Computed values

According to r2SCAN on HSE06 geometries, F on O's site next to Ga on Zr's site in monoclinic ZrO2 (space group P21/c) (charge -1, spin 1/2, on the O site with 3 Zr at a mean 2.09 Å, about C1 symmetry, nucleus: O with 1 Ga at 1.92 Å and 2 Zr at 2.01 to 2.11 Å, 1.92 Å from the atom with the most spin) (remark: this charge is never the stable one; in a test radical the isotropic part was over 25% off the all-electron value) has an isotropic ¹⁷O hyperfine coupling a of -59.9 MHz and an axial ¹⁷O hyperfine coupling b (A∥ = a + 2b) of -6.75 MHz.